Calculated properties

| compound | symmetry | case | theory | remark | result |
|---|---|---|---|---|---|
| BeCuGaSe3 | Cm | - | GW (G₀W₀@r²SCAN) | - | calculated electronic band gap 1.96 eV |
| IrLi7O6 | R3 | 193Ir Mössbauer resonance | r2SCAN | - | quadrupolar splitting for Ir 3.97 mm/s; electric field gradient V_zz at Ir 25.6 ×10²¹ V/m²; Ir quadrupolar asymmetry parameter η_Q 0.20 |
| Cu3Au | Pmmn | - | r2SCAN | - | electric field gradient V_zz at Au 2.07 ×10²¹ V/m²; Au quadrupolar asymmetry parameter η_Q 0.07; absolute value of eQV_zz/h at the gold nucleus 27.4 MHz; highest ν_NQR(Au) 13.7 MHz |
| O8SiZr3 | I-42m | O_i center | HSE06 | - | (2+/1+) CTL above the VBM 0.37 eV |
| Ag3AuZr4 | P4mm | - | r2SCAN | - | electric field gradient V_zz at Au -15.0 ×10²¹ V/m²; Au quadrupolar asymmetry parameter η_Q 0.00; absolute value of eQV_zz/h at the gold nucleus 199 MHz; highest ν_NQR(Au) 99.4 MHz |
| As4FeNi | P2/m | - | r²SCAN + SOC | - | Fe orbital moment for magnetization along [0.18 0 1] 0.024 μB; m_orb(Fe) for M ∥ b 0.017 μB |
| Ce3LiRb4S8 | R-3m | - | HSE06 | - | maximum absolute site-projected moment within Ce spheres 0.99 μB |
| KO6OsPb2 | P2_1/c | - | r2SCAN | - | electric field gradient V_zz at Os 5.85 ×10²¹ V/m²; Os quadrupolar asymmetry parameter η_Q 0.59; absolute value of eQV_zz/h at the osmium nucleus 122 MHz; highest ν_NQR(Os) 64.2 MHz |
| OZn | P6_3mc | - | r2SCAN | - | square root of the per-axis mean-square displacement (MSD) of Zn at 298 K 0.088 Å; square root of the per-axis mean-square displacement (MSD) of O at 298 K 0.085 Å |
| HfS2 on BiClTe | - | - | r²SCAN+rVV10 with HSE06 band edges | - | CBO (top layer relative to the bottom layer) -0.295 eV |
| B2Mg3O8Pt | C2/m | p-type transport | HSE06 + SOC | - | 900 K Seebeck coefficient when doped to 1e+18 carriers per cubic centimeter 826 μV/K; 900 K Seebeck coefficient when doped to 1e+19 carriers per cubic centimeter 628 μV/K; 900 K Seebeck coefficient when doped to 1e+20 carriers per cubic centimeter 430 μV/K; 900 K Seebeck coefficient when doped to 1e+21 carriers per cubic centimeter 233 μV/K |
| AuCoS2 | P6_3/mmc | n-type carriers | r²SCAN + SOC | The undoped crystal's own electrons and holes change the coefficient by 10 μV/K or more up to 10¹⁹ per cm³ at 600 K and up to 10²⁰ at 900 K, and the second set's often at heavier doping and lower temperature too. Those values hang on the gap, and on giving electrons and holes the same relaxation time. r2SCAN usually makes a gap too narrow. HSE06 gives these bands a gap of 1.17 eV | 900 K Seebeck coefficient when doped to 1e+18 carriers per cubic centimeter -182 μV/K |